Compound; Space group; Functional; Result
rhombohedral ordered Hg0.4Zn0.6S; R3m, No. 160; Stillinger-Weber (force field); "G_Hill 27.79 GPa; polycrystalline Young's modulus (Hill) 75.35 GPa; elastic constant C11 131.2 GPa; elastic constant C12 67.84 GPa; elastic constant C13 64.28 GPa; elastic constant C33 128.5 GPa"
tetragonal intermetallic CoCu2In; P4/mmm, No. 123; MACE-MPA-0 (machine-learned potential); "G_Hill 46.55 GPa; polycrystalline Young's modulus (Hill) 123.6 GPa; elastic constant C11 144.7 GPa; elastic constant C12 118.9 GPa; elastic constant C13 93.19 GPa; elastic constant C33 177.9 GPa"
trigonal rubidium potassium platinum carbide (RbKPtC2); P3m1, No. 156; GGA-PBEsol; "G_Hill 18.60 GPa; polycrystalline Young's modulus (Hill) 48.64 GPa; elastic constant C11 39.29 GPa; elastic constant C12 18.98 GPa; elastic constant C13 10.44 GPa"
KCdPO4; I-4; MACE-MPA-0+D3(BJ) (machine-learned potential); "G_Hill 7.89 GPa; polycrystalline Young's modulus (Hill) 22.40 GPa; elastic constant C11 75.65 GPa; elastic constant C12 34.53 GPa; elastic constant C13 37.90 GPa; elastic constant C33 51.54 GPa"
hexagonal V4ZnC2Sb; P-6m2, No. 187; SevenNet-0 (machine-learned potential); "G_Hill 44.85 GPa; polycrystalline Young's modulus (Hill) 121.2 GPa; elastic constant C11 204.2 GPa; elastic constant C12 125.8 GPa; elastic constant C13 95.80 GPa; elastic constant C33 183.0 GPa"
tetragonal ordered In0.25Ga0.5Al0.25Sb; P-42m, No. 111; GGA-PBEsol; "G_Hill 25.95 GPa; polycrystalline Young's modulus (Hill) 66.08 GPa; elastic constant C11 72.60 GPa; elastic constant C12 35.98 GPa; elastic constant C13 36.53 GPa; elastic constant C33 74.51 GPa"
ScCu4Ga; F-43m; GGA-PBEsol; "G_Hill 63.09 GPa; polycrystalline Young's modulus (Hill) 163.8 GPa; elastic constant C11 197.3 GPa; elastic constant C12 104.1 GPa; elastic constant C44 77.25 GPa; ν (Hill average) 0.298"
rhombohedral zirconium indium nitride (Zr2InN); R-3m, No. 166; PET-OMAD-S (machine-learned potential); "G_Hill 64.90 GPa; polycrystalline Young's modulus (Hill) 166.3 GPa; elastic constant C11 228.0 GPa; elastic constant C12 68.47 GPa; elastic constant C13 80.31 GPa; elastic constant C33 225.9 GPa"
monoclinic PbSnSeS; C2/m, No. 12; GGA-PBEsol; "G_Hill 31.98 GPa; polycrystalline Young's modulus (Hill) 80.81 GPa; highest phonon frequency at q = 0 for the cell used in the calculation 199.7 cm⁻¹; ν (Hill average) 0.264; longitudinal wave speed cL in a polycrystal 3.773 km s⁻¹; isotropic aggregate VS 2.138 km s⁻¹"
rhombohedral cadmium beryllium zinc sulfide (CdBeZn2S4); R3m, No. 160; PET-OMat-S (machine-learned potential); "G_Hill 29.12 GPa; polycrystalline Young's modulus (Hill) 76.26 GPa; elastic constant C11 104.3 GPa; elastic constant C12 43.90 GPa; elastic constant C13 41.36 GPa; elastic constant C33 142.7 GPa"
trigonal magnesium beryllium zinc sulfide (MgBeZn2S4); P3m1, No. 156; SevenNet-0 (machine-learned potential); "G_Hill 26.74 GPa; polycrystalline Young's modulus (Hill) 70.79 GPa; elastic constant C11 103.4 GPa; elastic constant C12 51.18 GPa; elastic constant C13 41.01 GPa; elastic constant C33 128.9 GPa"
tetragonal Ba2HfS2Se2; I4/mmm, No. 139; PET-OMat-S (machine-learned potential); "G_Hill 27.02 GPa; polycrystalline Young's modulus (Hill) 69.13 GPa; elastic constant C11 112.4 GPa; elastic constant C12 28.48 GPa; elastic constant C13 25.11 GPa; elastic constant C33 90.51 GPa"
monoclinic intermetallic Ir2Au5; C2/m, No. 12; PET-OMAD-S (machine-learned potential); "G_Hill 40.67 GPa; polycrystalline Young's modulus (Hill) 114.3 GPa; ν (Hill average) 0.406; longitudinal wave speed cL in a polycrystal 3.565 km s⁻¹; isotropic aggregate VS 1.418 km s⁻¹; elastic-constant Debye temperature TD 189.6 K"
tetragonal strontium beryllium phosphide (SrBe2P2); I4/mmm, No. 139; GGA-PBEsol; "G_Hill 42.30 GPa; polycrystalline Young's modulus (Hill) 106.8 GPa; elastic constant C11 184.0 GPa; elastic constant C12 12.82 GPa; elastic constant C13 38.63 GPa"
monoclinic intermetallic TiMnAu4; C2/m, No. 12; SevenNet-l3i5 (machine-learned potential); "G_Hill 20.61 GPa; polycrystalline Young's modulus (Hill) 58.34 GPa; ν (Hill average) 0.416; longitudinal wave speed cL in a polycrystal 3.163 km s⁻¹; isotropic aggregate VS 1.202 km s⁻¹; elastic-constant Debye temperature TD 157.0 K"
monoclinic strontium zirconium tin oxide (Sr2ZrSnO6); C2/m, No. 12; GGA-PBEsol; "G_Hill 78.51 GPa; polycrystalline Young's modulus (Hill) 202.1 GPa; ν (Hill average) 0.287; longitudinal wave speed cL in a polycrystal 6.659 km s⁻¹; isotropic aggregate VS 3.637 km s⁻¹"